{"formula": "Nb18Ga11Sb", "sg": "C2", "xc": "r2SCAN", "calculated density [g/cc]": 8.34, "formation energy with respect to competing phases [meV/atom]": 21, "cohesive energy (E_coh) [eV per atom]": 5.41, "density of states at the Fermi energy [per eV per atom]": 0.31}